Calculated properties

Ru2MoNb3 [#123], -0.75% uniaxial deformation along [001]
functional: revTPSS
average volume per atom: 16 Å³ per atom

WS2 [R-3m]
functional: r2SCAN+D3(BJ)
DOS near EF (about ±0.2 eV): 0.373 states/eV per atom
mean Fermi velocity ⟨vF⟩: 4.893 10⁵ m/s

RbCl [#160]
functional: r2SCAN+D3(BJ)-ATM
harmonic mean of the directional hole effective masses: 1.867 mₑ

Cd4Rh2Mn [#123]
functional: r2SCAN+SOC
DOS near EF (about ±0.4 eV): 0.452 states/eV per atom
max. atomic spin moment ms: 4.128 μ_B
maximum on-site orbital magnetic moment (absolute value): 0.011 μ_B

ordered ZnS0.5Se0.5 [#6]
functional: PET-OMat-S (machine-learned potential)
average volume per atom: 22 Å³ per atom

G-phase Al12Mn, P = 20 GPa
functional: HSEsol
computed band-gap energy: 0.0 eV

In2Ba3Ge4 [#12]
functional: r2SCAN
formation energy per atom: -0.6 eV/atom

B1 YSe, -0.8% uniaxial deformation along [001]
functional: LAK
DOS near EF (about ±0.2 eV): 0.507 states/eV per atom
mean Fermi velocity ⟨vF⟩: 8.314 10⁵ m/s
strain energy: 1.039 meV per atom
stress along the uniaxial loading direction (positive for tension): -1.498 GPa

fergusonite NbGdO4, -2% uniaxial deformation along [010]
functional: HSE06
magnetic moment: 1.2 μB/atom

C4H5NO3 [P212121]
functional: HSE06+D3
computed min. direct gap: 5.862 eV

C22H16N2 [#14], P = 0.5 GPa
functional: HSE06+D3
computed min. direct gap: 2.913 eV

AsSI [#2]
functional: rVV10
harmonic mean of the directional hole effective masses: 0.779 mₑ

AgCr6Se8 [#148]
functional: rMS-RPBEl
average volume per atom: 19 Å³ per atom

corundum-type Ta2Mg4O9, ordering with P-3c1 symmetry, 50% of pairs unlike
functional: r2SCAN
remark: doubtful: it includes the strain energy of another functional's geometry
formation energy per atom: -3.1 eV/atom

GaAl3Mn3YO12 [#148], up-up-down magnetic order
functional: HISS
computed band-gap energy: 5.4 eV

Sn3GeTe4 [P2/c], +3% uniaxial strain along [001]
functional: mTASK
remark: doubtful: the gap is so narrow that the bands may be crossed or inverted
computed band-gap energy: 0.1 eV